DFT results

Compound & Space group & Theory & Shear modulus [GPa] & Young's modulus [GPa] \\
\hline
Bi$_{23}$Se$_{24}$TcTe$_{24}$ & Cm & r²SCAN & 6 & 16 \\
Li3Pd3Tl2 & R3m & r²SCAN & 17 & 48 \\
GeLa$_5$S$_4$ & I4/m & r2SCAN+rVV10 & 44 & 111 \\
MnO$_3$Si & C2/c & r2SCAN+U+rVV10 & 40 & 102 \\